Simulation summary

[r2SCAN] Ti6Sn2O in No. 164: cell length a = 5.914 Å, c-axis length = 4.765 Å, ρ = 6.219 g cm⁻³, avg. NN distance rNN = 2.281 Å, minimum nearest-neighbour distance = 2.097 Å
[TM] D024 TiPt3 in No. 194: mean density of states in a window of roughly ±0.4 eV centred on EF = 0.530 states/eV per atom
[r2SCAN] Cd6S5Se in No. 8: atomic volume = 26 Å3/atom
[HISS] MnCo3B2 in No. 42, neutral antisite Co on the B sublattice (Co_B), 36 atoms per supercell: mean density of states in a window of roughly ±0.4 eV centred on EF = 0.138 states/eV per atom, spin polarization ratio near the Fermi energy = 16.13 %, net spin magnetic moment per cell = 49.9 μ_B, maximum local spin moment = 3.567 μ_B
[r²SCAN+rVV10] CoNi2Ga6 in No. 164, neutral He at an interstitial site (He_i), 36-atom host supercell, chemical potentials taken from the elemental phases (remark: doubtful: the cell's symmetry or starting geometry may have kept it from a lower structure): E_f = 3.4 eV
[r2SCAN] CuNi3O4 in Fmmm: mean density of states in a window of roughly ±0.4 eV centred on EF = 0.427 states/eV per atom, formation energy referenced to the P42/mmc phases of CuO and NiO = -0.202 meV/atom
[SevenNet-l3i5 (machine-learned potential)] La2Ir3AgGa4 in No. 115, neutral Ga vacancy defect (Vac_Ga) (site 3 of 3), 30-atom host supercell, chemical potentials taken from the elemental phases: E_f = 1.2 eV
[PBEsol] Ta11Ru in No. 12, neutral Ta vacancy defect (Vac_Ta) (site 4 of 5), in the tantalum-rich limit, using a cell of 24 atoms: E_f = 3.7 eV
[PBEsol] Ni3Si4(001) surface in No. 12, 9.0 Å thick film: work function Φ = 4.4 eV
[HSE06] TaNb2As(110) surface in No. 82, 14.5 Å thick film (remark: doubtful: it includes the strain energy of another functional's geometry): surface energy = 1.9 J/m²
[r2SCAN] Y3Rh2Ag in P4/mmm, (101) surface, 9.7 Å film: avg. NN distance rNN = 2.837 Å, z_max − z_min of the slab's atomic positions = 8.358 Å, minimum nearest-neighbour distance = 2.677 Å
[rev-vdW-DF2] Ta2Pd in No. 69, neutral Ta vacancy defect (Vac_Ta), in the tantalum-rich limit, using a cell of 27 atoms (remark: doubtful: it includes the strain energy of another functional's geometry): E_f = 2.8 eV
[r2SCAN] Zr3Ti2TaN6 in No. 12, P substitutional on N (P_N) (site 2 of 2), sublattice concentration 1/18: mean density of states in a window of roughly ±0.4 eV centred on EF = 0.393 states/eV per atom
[rVV10] PbZnSeTe in No. 156: second-order elastic constant C44 = 5.49 GPa, Hill-averaged Poisson ratio = 0.324
[PBEsol+SOC] Ba3Ru2NiO9 in No. 164, Ir substitutional on Ru (Ir_Ru), sublattice concentration 1/4 (remark: not the ground state): mean density of states in a window of roughly ±0.4 eV centred on EF = 0.495 states/eV per atom, net spin magnetic moment per cell = 10.32 μ_B, maximum local spin moment = 1.638 μ_B, largest orbital moment magnitude on any atom = 0.143 μ_B
[HSE06] Fr3Cu3As2 in No. 166, Sn substitutional on As (Sn_As), sublattice concentration 1/8 (remark: doubtful: it includes the strain energy of another functional's geometry): substitution energy E_sub = 1.8 eV
[r²SCAN+rVV10] Cu2InGaO4 in Imm2, P substituting for O (site 4 of 4), 1 in 16 (remark: doubtful: the run may have ended in a false, metastable or unconverged electronic or spin state): net spin magnetic moment per cell = 0.125 μ_B, maximum local spin moment = 0.023 μ_B
[PBEsol] Ni3Cu in C2/m, Fe substituting for Ni (next to 4 Cu and 8 Ni), 1 in 27: substitution energy E_sub = -0.2 eV
[HSE06] LaYS3 in No. 11, P substitutional on S (P_S) (5-fold site), sublattice concentration 1/24: cell length a = 7.917 Å, b lattice parameter = 4.013 Å, c-axis length = 7.932 Å, ⟨dNN⟩ (dopant site, 5-fold coordination) = 2.962 Å, relative change in volume per atom = 0.331 %
[r²SCAN+SOC] Ti2Nb2CN3(010) surface in No. 12, 7.6 Å thick film (remark: doubtful: it includes the strain energy of another functional's geometry): surface energy = 2.9 J/m²
[HSE06] K4InBrCl4 in No. 8: ΔHf = -1.8 eV atom⁻¹
[HSE06] Nb2W2Mo in Fmm2: mean density of states in a window of roughly ±0.2 eV centred on EF = 0.468 states/eV per atom
[HSE06] CaBi2F8(100) surface in No. 139, 8.4 Å thick film: surface energy = 0.3 J/m²
[HSE06] CsCrSe2 in No. 166, neutral Cs vacancy defect (Vac_Cs), 52 atoms per supercell: calculated largest spacing between adjacent energy levels near the Fermi level = 1.502 eV, net spin magnetic moment per cell = 38 μ_B, maximum local spin moment = 3.281 μ_B